Calculated properties

Crystal; Case; Method; Remark; Stable charge state with the Fermi level at the VBM of monoclinic HfO2 [e]; Thermodynamically stable charge q with EF at EC of monoclinic HfO2 [e]
regular Si atom (as a self-trapping site) near the interface of monoclinic HfO2(001) on amorphous SiO2; 0.6 Å into the amorphous SiO2 from interface 1, at a site bonded to 4 O; HSE06 hybrid DFT; "one site in one model; shallow levels aren't counted; includes a wider rearrangement of the stack; the carrier is trapped on other atoms nearby"; 2; -2